- zinc-blende gallium antimonide (F4̄3m), H interstitial, net charge +1 e: PBEsol (remark: its small supercell probably lowers the symmetry; the host's gap nearly or wholly closes in this functional; rough, as an atom is too loosely held to be harmonic) stretching force constant between H and Sb (the nearest Sb) 7.7 eV/Å², stretching force constant between H and Ga (the nearest Ga) 1.9 eV/Å², stretching force constant between H and Sb (the 2nd to 4th nearest Sb) 0.3 eV/Å², stretching force constant between H and Ga (the 2nd to 4th nearest Ga) 0.2 eV/Å²